PBEsol ΔSCF on r²SCAN geometries run on monoclinic HfO2 [P21/c], Mg on Hf's site next to interstitial Cu, charge -3, atom: Cu with 4 O at 1.94 to 2.49 Å, 1 Mg at 2.53 Å and 3 Hf at 2.56 to 2.75 Å, part of the defect (remark: such values missed their lab check, which had only other elements) finished: Cu 2p BE shift referenced to the copper-on-hafnium defect with charge -3 = 1.60 eV